Calculated properties

a free-standing (110) film of 8 cation layers cut from polar orthorhombic (Pca21) ZrO2, polar axis c, with 4 H2O taken up on each face per 37 Å² cell | PBEsol on r2SCAN+rVV10 geometries (remark: not checked against measurements) | E_form from bulk monoclinic P21/c and free molecular H2O at 0 K: -154.1 meV per cation | parent-crystal ΔE vs. bulk monoclinic (P21/c): 52.3 meV per cation
perovskite modification of CaTiO3, P1 film in (001) orientation, strained +1% along both in-plane directions | PBEsol (remark: not checked against measurements) | wavenumber of the lowest-lying optic mode at the Brillouin-zone centre (20-atom cell, no LO–TO splitting): 80 1/cm | highest zone-centre optical phonon frequency in the 20-atom cell without LO-TO splitting: 789 1/cm